First-principles data

MnCo3Se4 (P-43m), neutral Se-on-Co antisite, 32-atom cell, from the pure elements / PET-OMat-S (machine-learned potential) / defect formation enthalpy ΔHf 1.44 eV
Cd3Pb4S5Te2 (P1) / DFT-PBEsol / calculated largest spacing between adjacent energy levels near the Fermi level 0.636 eV / calculated energy gap between occupied and unoccupied states 0.636 eV
Mg4CdZnSe6 (P2/m), neutral Cu interstitial, 48-atom cell, from the pure elements / PBEsol+D3(BJ) (remark: doubtful: it includes the strain energy of another functional's geometry) / defect formation enthalpy ΔHf 1.01 eV
CrCu4FeS8Sn2 (I-4m2) / PBEsol+DMFT / largest screened d-shell local moment in the paramagnetic phase 4.239 μB / maximum equal-time d-shell moment 4.336 μB
CuSc2Si3 (Fmmm), substitutional Ti impurity at the Sc site (Ti_Sc) (next to 2 Cu and 10 Si), 1 in 12 / DFT-r2SCAN / average DOS within approximately ±0.4 eV of the Fermi level 0.325 states/eV per atom
Ag6Mg5Y (P2/m) / r²SCAN+SOC / ΔHf -0.21 eV per atom
Cu2S3SiTeZn (Cm) / DFT-HSE06 / ΔHf -0.55 eV per atom
GaMnNi3, (110)-oriented film, about 8 Å thick (on the ordered crystal's own axes), with Au for the outermost Ni / HISS / calculated bandgap 0.00 eV
monoclinic BGa₂P₃ (Cm, #8), zinc dopant on a boron site, 1/6 substitution / BEEF-vdW / calculated largest spacing between adjacent energy levels near the Fermi level 1.186 eV / calculated energy gap between occupied and unoccupied states 0.000 eV
Ga7HgP4As4 (P1), middle pair / GFN1-xTB (tight binding) (remark: doubtful: the cell, or its vacuum, may be too small for this result) / pair interaction energy (negative = attractive) 0.000 eV
CuHg2BS4 (I-4), (100) surface, 13.6 Å film / SCAN+rVV10 / ionization potential (IP) 5.84 eV
Sb2Se3 (P21/m), substitutional P impurity at the Se site (P_Se) (site 3 of 3), 1 in 24 / r²SCAN-L / calculated energy gap between occupied and unoccupied states 0.000 eV